We ran PBEsol on HSE06 geometries on C on O's site next to Mg on Zr's site in monoclinic ZrO2 [P21/c] (charge +1, spin 1/2, on the O site with 3 Zr at a mean 2.09 Å, about C1 symmetry, nucleus: Zr with 7 O at 2.10 to 2.20 Å, 3.36 Å from the atom with the most spin) (remark: this charge is never the stable one; the isotropic part lacks core polarization) and found that its axial hyperfine parameter b of ⁹¹Zr (defined by A∥ = a + 2b) is -1.52 MHz.
We ran DFT (PBEsol) on the band of the skeletal bend at Al bonded to C and three O (mixed with the rock of CH3 bonded to C; one mode per cell) at the reacting site after the step O-SiMe3* + [AlMe2(OiPr)]2 → O-Al2Me3(OiPr)2* + SiMe4 (earlier: SiMe3(NMe2) binds at O-H and loses NMe2 as HNMe2) on α-cristobalite SiO2(101) surface with 4.9 single silanol groups per nm² (simulation cell of 1.6 nm²) (remark: such values missed their lab check in r2SCAN+rVV10; the product may have lower forms; less sure, as it couples to atoms that were held) and found that its band position (harmonic approximation) is 321 cm⁻¹.
We ran HSE06 on r2SCAN geometries on an In atom (bonded to 6 O; 3.57 Å from the defect) at an O vacancy holding two H (charge 0; as two H on metals; the missing O was bonded to 3 In and 1 Ga; nearest metals Ga at 1.9 Å, In at 2.3 Å, In at 2.4 Å, In at 2.8 Å and Zn at 3.3 Å) in low-density a-InGaZnO4 (ρ = 5.53 g/cm³) (remark: such values missed their lab check, which had only other elements; a learned potential made the glass; includes a lasting rearrangement of the glass) and found that its ¹¹⁵In C_Q is 104 MHz.
When a Be substitutional on Hf in 1T-hafnium disulphide is calculated with r2SCAN+rVV10 with HSE06 band edges, the transition level (0/2-) above Ev is 0.66 eV and the transition level (0/2-) below Ec is 1.19 eV.
When an O atom (bonded to 2 Ga and 1 Zn; 3.74 Å from the defect) at interstitial H (charge -1; as a hydroxyl; nearest metals Zn at 2.3 Å, Zn at 2.4 Å, Ga at 2.6 Å, In at 2.6 Å and In at 3.0 Å) in a-InGaZnO (In:Ga:Zn = 1:3:2) is calculated with LAK on r2SCAN geometries (remark: such values missed their lab check; a learned potential made the glass; metals trap two of the electrons, and in HSE06 such forms are almost never as stable as charge +1), the oxygen-17 quadrupolar coupling C_Q is 5.01 MHz.
We ran r2SCAN+rVV10 on a C atom (bonded to H and 3 F) of intact adsorbed CHF3 on bare monoclinic HfO2(001) (coverage 0.95 per nm²) (remark: the surface is metastable, as it has a lower form; a bond of the surface opens) and found that its length of the C–H bond is 1.09 Å, its minimum C–F bond length is 1.31 Å, its longest C-F bond distance is 1.40 Å and its Δz above the uppermost heavy atom of the adsorbate-free surface is 1.6 Å.
We ran CCSD(T)//ωB97X-D3(BJ) on the gas-phase electron-impact dissociative ionization e + Si(NCO)4 → Si(NCO)3⁺ + NCO + 2e (remark: not checked against measurements) and found that its reaction threshold energy from thermochemistry at 0 K is 12.62 eV.
When a Ga atom (bonded to 4 O; 3.88 Å from the defect) at interstitial H (charge -1; as H on metal; nearest metals Ga at 1.5 Å, Ga at 2.7 Å, Ga at 2.9 Å, In at 3.2 Å and Ga at 3.3 Å) in a-InGaO (In:Ga = 1:5) is calculated with DFT (r2SCAN) (remark: not checked against measurements; a learned potential made the glass; usually not the lowest form at this charge; includes a lasting rearrangement of the glass; without the cell's charged background, about 0.2 eV higher per unit of positive charge; with the core hole its sign may differ), the Ga 1s XPS binding energy shift (initial-state approximation) referenced to the mean of all Ga sites in the defect-free film is 0.47 eV and the initial-state Ga 1s core-level shift (CLS) from the same atom's binding energy in the pristine structure is -0.09 eV.
We ran harmonic transition-state theory on RPBE//rev-vdW-DF2 on Ru(CH2CHCHCH2)(CO)3* → Ru(CH2CHCHCH)(CO)3* + H* on Ru(0001) precovered with 1.9 CH2CHCHCH2/nm² (A = 1.59 nm²) (remark: may be too fast, as any rise to the separated fragments isn't counted) and found that its log₁₀ of the reaction probability per gas-surface collision at 300 °C, without blocking by the layer is -0.2.
When a Zn atom (neighbours O at 1.91, 2.18, 2.34 and 2.38 Å; H at 1.72 Å; nearest metal Ga at 2.97 Å; 1.72 Å from the defect) at an O vacancy holding one H (charge -1; as H on metal; the missing O was bonded to 1 In, 1 Ga and 1 Zn; nearest metals Zn at 2.2 Å, Ga at 2.2 Å, In at 2.5 Å, Ga at 2.8 Å and Zn at 3.1 Å) in a-InGaZnO (In:Ga:Zn = 1:4:1) is calculated with DFT (r2SCAN) (remark: not checked against measurements; a learned potential made the glass; it may ionize in a larger cell; metals trap two of the electrons, and in HSE06 such forms are almost never as stable as charge +1; without the cell's charged background, about 0.2 eV higher per unit of positive charge; with the core hole its sign may differ), the Zn 1s XPS binding energy shift (initial-state approximation) referenced to the mean of all Zn sites in the defect-free film is 0.89 eV and the initial-state Zn 1s core-level shift (CLS) from the same atom's binding energy in the pristine structure is 0.40 eV.
When the aqueous conversion of [Ti(H2PO4)2(OH)3(H2O)]⁻ (octahedral, singlet, ligand bound by 2 phosphoryl O, protonated at phosphoryl O ×4) to [Ti(HPO4)2(OH)(H2O)2]⁻ (octahedral, singlet, ligand bound by 3 phosphoryl O, protonated at phosphoryl O ×2) (balanced by liquid water; ligand, in any protonation state: phosphate) is calculated with ωB97M-V/SMD//B3LYP-D4 with no outer waters (remark: not checked against measurements), the standard Gibbs energy change (ΔG°, 25 °C) is 3.9 kJ/mol.
When a W substitutional on Al in Al8SbAs7 [F-43m] (ordered alloy, 16e site, first shell of 3 As and 1 Sb atoms, mean neighbour distance 2.49 Å) is calculated with r2SCAN with HSE06 band edges, the 0–0 transition energy for hole capture starting from charge state 0 is 1.30 eV, the lattice relaxation energy for hole capture by the 0 charge state is 0.19 eV, the average vibrational quantum for hole capture by a center of charge 0 is 28 meV, the S (Huang–Rhys, lower bound) for h⁺ capture at q = 0 is 6.7, the classical barrier for nonradiative hole capture in charge state 0 is 1.65 eV and the emission bandwidth at 300 K for hole capture by a center of charge 0 is 0.24 eV.
When an In atom (bonded to 5 O at 2.10 to 2.22 Å) in am-In2O3 (quenched, defect-free, sample ID 7) is calculated with r2SCAN with semicore states (remark: such values missed their lab check, which had only other elements; a learned potential made the glass), the ¹¹⁵In C_Q is -182 MHz.
We ran DD-PBE0 on HSE06 geometries on a complex of a N substitutional on O and an Al substitutional on Hf in hafnium zirconate (HfZrO4) [Pc] (polar orthorhombic phase, Hf and Zr in alternate (001) planes, charge +1, spin 1/2, on the O site with 2 Hf and 1 Zr at a mean 2.11 Å, about C1 symmetry, nucleus: Al with 4 O at 1.81 to 2.00 Å and 1 N at 1.93 Å, part of the defect, 1.93 Å from the atom with the most spin) and found that its ²⁷Al nuclear quadrupole coupling constant (NQCC) is -9.76 MHz and its spin-up minus spin-down electron count in the atom's Voronoi cell is -0.004 electrons.
We ran r2SCAN+rVV10//rev-vdW-DF2 on the reaction H2O* → OH* + H* on Rh(111) precovered with 11.9 F per nm² (1.01 nm² cell) (remark: not checked against measurements; the slab's lower magnetic state isn't used) and found that its reaction energy for separately adsorbed reactants and products is 2.05 eV.
We ran r2SCAN on r2SCAN+rVV10 geometries on a surface O atom (bonded to 3 Al, and to C of the adsorbate; 0.2 Å above the adsorbate-free surface's top heavy atom) beside intact adsorbed acetic acid on pristine (1-102) facet of α-phase Al2O3 (θ = 0.82 nm⁻²) (remark: at best metastable, as a reacted form is lower) and found that its Bader atomic charge q(O) in the electronic ground state is -1.40 e and its Bader charge of O with the core hole (hole charge included) is -0.83 e.
When an O atom (of a hydroxyl; neighbours Zn at 2.04 Å (which has 4 O), Zn at 2.07 Å (4 O), In at 2.31 Å (6 O); H at 1.005 Å; 1.01 Å from the defect) at interstitial H (charge +1; as a hydroxyl; nearest metals Zn at 2.2 Å, Zn at 2.5 Å, In at 2.7 Å, In at 2.8 Å and Zn at 2.8 Å) in a-InZnO (In:Zn = 1:3) is calculated with r2SCAN ΔSCF (remark: a learned potential made the glass; without the cell's charged background, about 0.2 eV higher per unit of positive charge), the oxygen 1s core-level binding energy minus its mean value in the film without defects is 1.41 eV.
When the reaction H2(g) + C2H5* → H* + C2H6(g) (exchange with a surface group; the molecule's H atom bonds to the surface group's C atom, and the rest of the molecule stays on the surface) at a surface Ga atom on otherwise clean GaN(10-10) surface (next to an H-covered N atom, in-plane cell area 1.32 nm²) is calculated with rev-vdW-DF2//r2SCAN+rVV10 (remark: not checked against measurements), the ΔE‡ (from the adsorbed state) is 1.16 eV, the transition-state energy relative to the separated reactants is 1.05 eV, the reverse activation barrier measured from the adsorbed final state is 0.98 eV and the energetic span of the reaction path, desorption included (largest rise from any state to a later one) is 1.16 eV.
When a complex of Be on a lattice site and As on a lattice site in cubic diamond (carbon) (charge 0, spin 1/2, about C3v symmetry, nucleus: C with 4 C at 1.53 to 1.54 Å, 6.2 Å from the atom with the most spin, mean of 3 alike) is calculated with r2SCAN on HSE06 geometries, the spin-up minus spin-down electron count in the atom's Voronoi cell is 0.007 electrons.
We ran r2SCAN+rVV10 on a shorted FeCAP made of (001)-oriented Pca21 ZrO2 and Hf(0001) electrodes (hcp hafnium constrained to the film's in-plane cell, film 8 cationic layers thick, one domain, sharp interfaces, polarization defined against the cubic fluorite parent) (remark: not checked against measurements) and found that its out-of-plane electric field in the film (negative when opposite to the polarization) is -0.8 MV/cm.
When an adlayer of Cp on Si/Ti-terminated Ti5Si3(0001) (1.44 nm² cell) is calculated with optB88-vdW//rev-vdW-DF2 (remark: not checked against measurements; the surface itself rearranges; the program warned about an electronic state), the average formation energy per adsorbed species at 2.8 per square nanometre, relative to CH4 and H2 in the gas phase is 4.38 eV.
We ran hybrid DFT (HSE06) on a complex of a Si substitutional on B and a Si substitutional on B in c-boron nitride (charge +1, spin 1/2, about C2v symmetry, nucleus: N with 2 B at 1.52 Å and 2 Si at 1.71 Å, 1.71 Å from the atom with the most spin) and found that its nitrogen-14 hyperfine interaction tensor eigenvalue closest to zero is 36.1 MHz, its ¹⁴N HFC principal value Aii (second largest in magnitude) is 36.6 MHz, its largest-magnitude principal component of the nitrogen-14 hyperfine interaction is 49.4 MHz and its core-polarization correction to the ¹⁴N Fermi-contact hyperfine coupling is -3.33 MHz.
We ran DFT (r2SCAN) on an added Au atom in a-Ru80P20 (starting positions at the largest voids, after relaxation, mean over sites) (remark: not checked against measurements; a learned potential made the glass) and found that its incorporation energy with respect to bulk Au is 1.83 eV.
When anatase TiO2 (I41/amd) containing 9.1×10²⁰ cm⁻³ substitutional Cl on O sites (1.56% site fraction) (dopants neutral and periodically arranged, cell fixed at undoped r2SCAN, Wyckoff site symmetry m, no SOC) is calculated with DFT (r2SCAN) (remark: the same calculation in HSE06 missed its lab check; another form is close in energy, and other methods may prefer it), the calculated carrier-induced bandgap shift at matched electron density (undoped host, uniform neutralising background) is 0.042 eV, the conductivity effective mass of the undoped host with an equal electron concentration in jellium is 0.880 m_e and the unscreened plasma frequency of the undoped host with the same number of electrons in a jellium background is 1.20 eV.